We ran r2SCAN with HSE06's shift on melt-quenched amorphous hafnium tellurium oxide (Te/(Hf+Te) = 0.32) (remark: a learned potential made the glass) and found that its theoretical Tauc bandgap E_g is 4.147 eV and its index of refraction at 633 nm is 2.059.
When amorphous Si61Sr16Al13Ca10 oxide is calculated with r2SCAN with HSE06's shift (remark: a learned potential made the glass), the theoretical Tauc bandgap E_g is 6.452 eV and the index of refraction at 633 nm is 1.573.
We ran r2SCAN with HSE06's shift on amorphous Si8Se78Te14 (remark: a learned potential made the glass; this method failed a lab check: Tauc gap, between like materials) and found that its theoretical Tauc bandgap E_g is 1.184 eV.
When melt-quenched amorphous tin gallium indium oxide (Sn₀.₅₄Ga₀.₃In₀.₁₆O₁.₇₇) is calculated with r2SCAN with HSE06's shift (remark: a learned potential made the glass), the theoretical Tauc bandgap E_g is 2.433 eV and the index of refraction at 633 nm is 2.037.
When melt-quenched amorphous TaZrTeOx (Ta:Zr:Te = 60:34:6) is calculated with r2SCAN with HSE06's shift (remark: a learned potential made the glass), the theoretical Tauc bandgap E_g is 4.602 eV and the index of refraction at 633 nm is 2.143.
We ran r2SCAN with HSE06's shift on melt-quenched amorphous Si-Ca-O-N (cation ratio Si:Ca = 91:9, N/(N+O) = 0.52) (remark: a learned potential made the glass) and found that its theoretical Tauc bandgap E_g is 4.853 eV and its index of refraction at 633 nm is 1.801.
When amorphous Hf85Sc8Si7 oxynitride with 12% N is calculated with r2SCAN with HSE06's shift (remark: a learned potential made the glass), the theoretical Tauc bandgap E_g is 4.366 eV and the index of refraction at 633 nm is 2.165.
We ran r2SCAN with HSE06's shift on melt-quenched amorphous TaAlOx (Ta:Al = 70:30) (remark: a learned potential made the glass) and found that its theoretical Tauc bandgap E_g is 4.845 eV and its index of refraction at 633 nm is 1.957.
We ran r2SCAN with HSE06's shift on melt-quenched amorphous SiPAlGeOx (Si:P:Al:Ge = 70:20:5:5) (remark: a learned potential made the glass) and found that its theoretical Tauc bandgap E_g is 6.742 eV and its index of refraction at 633 nm is 1.493.
When melt-quenched amorphous As–Se–S (32 at.% As, 5 at.% Se and 63 at.% S) is calculated with r2SCAN with HSE06's shift (remark: a learned potential made the glass; this method failed a lab check: Tauc gap, between like materials), the theoretical Tauc bandgap E_g is 1.998 eV.
We ran r2SCAN with HSE06's shift on melt-quenched amorphous SiAlOx (Si:Al = 61:39) (remark: a learned potential made the glass) and found that its theoretical Tauc bandgap E_g is 6.426 eV and its index of refraction at 633 nm is 1.515.
When melt-quenched amorphous TaAlSiOx (Ta:Al:Si = 61:22:17) is calculated with r2SCAN with HSE06's shift (remark: a learned potential made the glass), the theoretical Tauc bandgap E_g is 4.814 eV and the index of refraction at 633 nm is 1.906.
When amorphous Si27Sb8As7Se58 is calculated with r2SCAN with HSE06's shift (remark: a learned potential made the glass; this method failed a lab check: Tauc gap, between like materials), the theoretical Tauc bandgap E_g is 1.993 eV.